Simulation summary

Formula & System & Theory & Remark & Result \\
\hline
the reaction HI* + O* → OH* + I* on Ni/Si-terminated NiSi(111) & - & RPBE//rev-vdW-DF2 & not checked against measurements & reaction energy with each species adsorbed separately -1.53 eV \\
hydroxylated monoclinic HfO$_2$(001) with 7.6×10¹⁴ cm⁻² bridging OH groups & reaction O-H* + Si2Cl6 → O-Si(SiCl3)Cl2* + HCl (first ligand exchange; SiCl3 = trichlorosilyl), lateral cell area of 1.06 nm² & rev-vdW-DF2//r2SCAN+rVV10 & not checked against measurements; other bonds change too & reaction energy from separated reactants to separated products -1.34 eV; reaction energy to the adsorbed product state, referenced to the separated reactants, before desorption -1.39 eV; energy of desorption of the gaseous product 0.04 eV \\
CH$_3$CHCH* ⟶ CH$_2$CHCH* + H* at the Si-terminated (011) facet of IrSi (lattice constants b < a < c) & - & r2SCAN+rVV10//rev-vdW-DF2 & not checked against measurements & reaction energy with each species adsorbed separately -0.34 eV \\
transformation of surface-bound Mo(NH$_2$)F$_6$ into surface-bound Mo(HF)(NH)F$_5$ on the Mo/N-terminated (001) facet of β-phase Mo$_2$N & - & optB88-vdW//rev-vdW-DF2 & this method puts whole depositions too far uphill; a bond is so stretched that an adsorbate may be little more than its pieces & reaction energy with each species adsorbed separately 0.70 eV \\
reaction RuCp2* → Ru(Cp)* + (Cp)* on Ru(0001) & - & RPBE//rev-vdW-DF2 & this method puts whole depositions too far uphill & reaction energy with each species adsorbed separately -1.83 eV \\
porous OSG (SiCOH) network of composition Si$_{27}$C$_{18}$O$_{45}$H$_{54}$ with three Si atoms for every two methyl groups & reaction Si-O + H2 → Si-H + H-O of one molecule with one Si-O bond, average of 3 typical bonds & rev-vdW-DF2 on r2SCAN+rVV10 geometries & the same calculation in r2SCAN+rVV10 missed its lab check on reaction energies; the glass is a bond-switching model & reaction energy ΔE referenced to the isolated molecule and the bare glass, negative if favorable 1.22 eV \\
SiFI₃* dissociation into SiI₃* and F* on the Si-terminated C49-TiSi₂(021) surface (a < c < b) & - & RPBE//rev-vdW-DF2 & not checked against measurements; the surface itself rearranges; an adsorbate has partly split & reaction energy with each species adsorbed separately -0.24 eV \\
bare SrO-terminated tetragonal SrTiO$_3$(001) & etch step Cl2(g) → Cl (on 1 O and 2 Sr) + Cl (on 2 Sr) (Cl2 breaking its Cl-Cl bond), A = 1.21 nm² per surface cell & ωB97M-V//r2SCAN+rVV10 & not checked against measurements & ΔE$_{rxn}$ (separated reactants → product) -2.13 eV \\
reaction Ir(acac)* → Ir* + acac* on Ir(211) & acac: acetylacetonate & r2SCAN+rVV10//rev-vdW-DF2 & this method puts whole depositions too far uphill & reaction energy with each species adsorbed separately -0.11 eV \\
the reaction CH3CN* → CH2CN* + H* on Al/Co-terminated CoAl(110) & - & rev-vdW-DF2 & not checked against measurements & reaction energy with each species adsorbed separately 0.40 eV \\
the reaction MoO2Cl2* + Al* → MoO2Cl* + AlCl* on Mo(111) & - & rev-vdW-DF2 & this method puts whole depositions too far uphill & reaction energy with each species adsorbed separately -0.28 eV \\
2×1-reconstructed clean Si(001) & reaction SbH3(g) → SbH2* + H* (dissociative adsorption) at neighbouring atoms of two dimers in one row (bare Si and bare Si), lateral cell area of 2.36 nm² & r2SCAN+rVV10 & not checked against measurements; a state with two lone dangling bonds may have a lower, spin-polarized form & reaction energy ΔE, separated reactants → product -2.53 eV \\
reaction cyclo[CCH2CHCHCHCHCHCH]* → CH2CCHCHCHCHCHCH* on Al-terminated θ-CuAl2(001) & - & rev-vdW-DF2 & not checked against measurements & reaction energy with each species adsorbed separately -0.73 eV \\
elementary step CH$_2$NH$_2$* + * → CH$_2$* + NH$_2$* on Cu(111) & - & optB88-vdW//rev-vdW-DF2 & not checked against measurements & reaction energy with each species adsorbed separately 0.58 eV \\
step in which adsorbed Pt(CH$_3$)$_2$ and adsorbed H react to give adsorbed Pt(CH$_3$) and adsorbed CH$_4$ on Pt(111) & - & r2SCAN+rVV10//rev-vdW-DF2 & this method puts whole depositions too far uphill & reaction energy with each species adsorbed separately 0.16 eV \\
amorphous SiO$_2$ after drying, with exposed, strained Si and a free OH coverage of 1.4 per nm² & reaction SiHCl3 → SiCl3* + H*, slab cell with a surface area of 1.45 nm² & optB88-vdW//r2SCAN+rVV10 & not checked against measurements; one patch of a glass that a learned potential made; the slab has a lower form & reaction energy to the adsorbed products, relative to the separated reactants -1.69 eV \\